| Crystal | Space group | Functional | Remark | Result | lab value |
|---|---|---|---|---|---|
| NH₄Al(BH₄)₄ (ammonium tetraborohydridoaluminate) | Fddd, orthorhombic | r2SCAN and r2SCAN+rVV10 | - | electronic part of the relative permittivity (εel) 2.42; n 1.55; birefringence δ 0.068; sub-bandgap reflectance 0.047; electronic part of the polarisability (αel) 16.6 Å³ per formula unit; highest polar LO phonon frequency 3344 1/cm | - |
| P2 Pd1 S6 | C2, monoclinic | r2SCAN and r2SCAN+rVV10 | - | electronic part of the relative permittivity (εel) 10.9; lattice contribution to the permittivity ε_latt 1.31; n 3.31; birefringence δ 1.188; sub-bandgap reflectance 0.287; electronic part of the polarisability (αel) 34.4 Å³ per formula unit | - |
| O8 P2 Sr1 Zr1 | P1̄, triclinic | DFT (r2SCAN) | - | electronic part of the relative permittivity (εel) 3.04; lattice contribution to the permittivity ε_latt 6.89; n 1.74; birefringence δ 0.047; sub-bandgap reflectance 0.073; electronic part of the polarisability (αel) 15.1 Å³ per formula unit | - |
| CaCr₂O₄ (calcium chromite) | Pnma, orthorhombic | r2SCAN+U and HSE06 | - | electronic part of the relative permittivity (εel) 4.59; lattice contribution to the permittivity ε_latt 6.34; n 2.14; birefringence δ 0.098; sub-bandgap reflectance 0.132; electronic part of the polarisability (αel) 9.33 Å³ per formula unit | - |
| ZnSeO₃·H₂O | P2₁/c, monoclinic | r2SCAN and r2SCAN+rVV10 | - | electronic part of the relative permittivity (εel) 3.19; lattice contribution to the permittivity ε_latt 3.84; n 1.78; birefringence δ 0.142; sub-bandgap reflectance 0.079; electronic part of the polarisability (αel) 8.65 Å³ per formula unit | - |
| CaMn2O6 | C2/m | hybrid DFT (HSE06) | - | electronic part of the relative permittivity (εel) 7.40; n 2.72; birefringence δ 1.701; sub-bandgap reflectance 0.214; electronic part of the polarisability (αel) 17.2 Å³ per formula unit | - |
| Al4TiO8 | C2/m | hybrid DFT (HSE06) | - | electronic part of the relative permittivity (εel) 3.34; n 1.83; birefringence δ 0.143; sub-bandgap reflectance 0.086; electronic part of the polarisability (αel) 13.8 Å³ per formula unit | - |
| As1 Bi1 S3 | Pnma, orthorhombic | r2SCAN and r2SCAN+rVV10 | - | electronic part of the relative permittivity (εel) 12.7; lattice contribution to the permittivity ε_latt 82.8; n 3.56; birefringence δ 0.791; sub-bandgap reflectance 0.316; electronic part of the polarisability (αel) 22.3 Å³ per formula unit | - |
| PtF₄ (platinum(IV) fluoride) | Fdd2, orthorhombic | DFT (r2SCAN) | - | electronic part of the relative permittivity (εel) 3.62; lattice contribution to the permittivity ε_latt 0.83; n 1.90; birefringence δ 0.262; sub-bandgap reflectance 0.097; electronic part of the polarisability (αel) 7.08 Å³ per formula unit | - |
| HfF4 | C2/c | DFT (r2SCAN) | - | electronic part of the relative permittivity (εel) 2.61; lattice contribution to the permittivity ε_latt 8.21; n 1.61; birefringence δ 0.051; sub-bandgap reflectance 0.055; electronic part of the polarisability (αel) 5.01 Å³ per formula unit | size of the birefringence 0.04 (at 589 nm) |
| Ca3GeSi2O9 | P-1 | DFT (r2SCAN) | - | electronic part of the relative permittivity (εel) 2.79; lattice contribution to the permittivity ε_latt 4.55; n 1.67; birefringence δ 0.021; sub-bandgap reflectance 0.063; electronic part of the polarisability (αel) 18.2 Å³ per formula unit | - |
| Ba3 O9 Sc2 W1 | P3̄m1, trigonal | DFT (r2SCAN) | - | electronic part of the relative permittivity (εel) 4.56; lattice contribution to the permittivity ε_latt 28.3; n 2.14; birefringence δ 0.014; sub-bandgap reflectance 0.131; electronic part of the polarisability (αel) 27.2 Å³ per formula unit | - |
| As1 Ba2 Sb1 Zn1 | P2₁/m, monoclinic | r2SCAN and r2SCAN+rVV10 | - | electronic part of the relative permittivity (εel) 9.73; lattice contribution to the permittivity ε_latt 9.03; n 3.12; birefringence δ 0.734; sub-bandgap reflectance 0.265; electronic part of the polarisability (αel) 30.7 Å³ per formula unit | - |
| manganese(II) aluminate spinel | - | PBEsol+U | - | electronic part of the relative permittivity (εel) 3.55; lattice contribution to the permittivity ε_latt 5.57; n 1.88; birefringence δ 0.000; sub-bandgap reflectance 0.094; electronic part of the polarisability (αel) 7.61 Å³ per formula unit | refractive index 1.848 (spinel, at 589 nm) |
| Sc2SiO4(CO3) | P-1 | hybrid DFT (HSE06) | - | electronic part of the relative permittivity (εel) 3.50; n 1.87; birefringence δ 0.095; sub-bandgap reflectance 0.092; electronic part of the polarisability (αel) 12.0 Å³ per formula unit | - |
| PbCN2 | Pnma | r2SCAN and r2SCAN+rVV10 | - | electronic part of the relative permittivity (εel) 5.75; lattice contribution to the permittivity ε_latt 30.2; n 2.40; birefringence δ 0.661; sub-bandgap reflectance 0.169; electronic part of the polarisability (αel) 9.08 Å³ per formula unit | - |
| alluaudite-type NaMn₃(HPO₄)₂(PO₄) | - | r2SCAN+U and HSE06 | - | electronic part of the relative permittivity (εel) 2.77; lattice contribution to the permittivity ε_latt 6.31; n 1.66; birefringence δ 0.041; sub-bandgap reflectance 0.062; electronic part of the polarisability (αel) 20.3 Å³ per formula unit | - |
| Ag1 O5 Se1 V1 | Pbcm, orthorhombic | hybrid DFT (HSE06) | - | electronic part of the relative permittivity (εel) 4.51; n 2.12; birefringence δ 0.438; sub-bandgap reflectance 0.130; electronic part of the polarisability (αel) 14.1 Å³ per formula unit | - |
| Ba2 In1 Sb1 Se5 | Cmc2₁, orthorhombic | r2SCAN and r2SCAN+rVV10 | has imaginary modes | electronic part of the relative permittivity (εel) 7.64; n 2.76; birefringence δ 0.365; sub-bandgap reflectance 0.220; electronic part of the polarisability (αel) 44.3 Å³ per formula unit; highest polar LO phonon frequency 236 1/cm | - |
| Mo1 O8 Si1 Y2 | I4̄, tetragonal | hybrid DFT (HSE06) | - | electronic part of the relative permittivity (εel) 4.04; n 2.01; birefringence δ 0.076; sub-bandgap reflectance 0.113; electronic part of the polarisability (αel) 16.7 Å³ per formula unit | - |
| Ba2 Bi1 S6 Ta1 | C2/m, monoclinic | hybrid DFT (HSE06) | - | electronic part of the relative permittivity (εel) 9.59; n 3.10; birefringence δ 0.075; sub-bandgap reflectance 0.262; electronic part of the polarisability (αel) 45.8 Å³ per formula unit | - |
| Rb1 S2 Tm1 | R3̄m, rhombohedral | hybrid DFT (HSE06) | - | electronic part of the relative permittivity (εel) 4.35; n 2.09; birefringence δ 0.176; sub-bandgap reflectance 0.124; electronic part of the polarisability (αel) 13.1 Å³ per formula unit | - |
| Bi1 Na3 O4 | P2/c, monoclinic | hybrid DFT (HSE06) | - | electronic part of the relative permittivity (εel) 3.41; n 1.85; birefringence δ 0.202; sub-bandgap reflectance 0.089; electronic part of the polarisability (αel) 11.0 Å³ per formula unit | - |
| Cr1 Mo2 O8 Tl1 | Pnma, orthorhombic | hybrid DFT (HSE06) | - | electronic part of the relative permittivity (εel) 3.87; n 1.97; birefringence δ 0.064; sub-bandgap reflectance 0.106; electronic part of the polarisability (αel) 21.8 Å³ per formula unit | - |
| Gd1 Mo1 O4 | I4₁/amd, tetragonal | r2SCAN+U and HSE06 | has imaginary modes | electronic part of the relative permittivity (εel) 3.99; n 2.00; birefringence δ 0.176; sub-bandgap reflectance 0.111; electronic part of the polarisability (αel) 10.6 Å³ per formula unit; highest polar LO phonon frequency 888 1/cm | - |
| CsK2PdF5 | P4/mbm | hybrid DFT (HSE06) | - | electronic part of the relative permittivity (εel) 2.27; n 1.51; birefringence δ 0.014; sub-bandgap reflectance 0.041; electronic part of the polarisability (αel) 11.8 Å³ per formula unit | - |
| Rb₂ZnBr₄ (rubidium zinc bromide) | P2₁/c, monoclinic | r2SCAN and r2SCAN+rVV10 | - | electronic part of the relative permittivity (εel) 2.83; lattice contribution to the permittivity ε_latt 3.39; n 1.68; birefringence δ 0.015; sub-bandgap reflectance 0.065; electronic part of the polarisability (αel) 21.5 Å³ per formula unit | - |
| Cu1 F5 Ni1 | P1̄, triclinic | hybrid DFT (HSE06) | - | electronic part of the relative permittivity (εel) 5.42; n 2.33; birefringence δ 1.443; sub-bandgap reflectance 0.159; electronic part of the polarisability (αel) 12.2 Å³ per formula unit | - |
| Au1 Ba1 Gd1 Se3 | Cmcm, orthorhombic | r2SCAN+rVV10 and PBEsol | - | electronic part of the relative permittivity (εel) 8.75; n 2.96; birefringence δ 0.240; sub-bandgap reflectance 0.245; electronic part of the polarisability (αel) 27.5 Å³ per formula unit; highest polar LO phonon frequency 186 1/cm | - |
| F6 H6 O2 Zr1 | C2/c, monoclinic | r2SCAN and r2SCAN+rVV10 | - | electronic part of the relative permittivity (εel) 2.25; lattice contribution to the permittivity ε_latt 5.38; n 1.50; birefringence δ 0.051; sub-bandgap reflectance 0.040; electronic part of the polarisability (αel) 9.48 Å³ per formula unit | - |
| S4 Sr1 Y2 | Pnma, orthorhombic | DFT (r2SCAN) | - | electronic part of the relative permittivity (εel) 5.44; lattice contribution to the permittivity ε_latt 10.1; n 2.33; birefringence δ 0.070; sub-bandgap reflectance 0.160; electronic part of the polarisability (αel) 24.6 Å³ per formula unit | - |
| TlCr5S8 | C2/m | hybrid DFT (HSE06) | - | electronic part of the relative permittivity (εel) 8.70; n 2.95; birefringence δ 0.254; sub-bandgap reflectance 0.244; electronic part of the polarisability (αel) 44.6 Å³ per formula unit | - |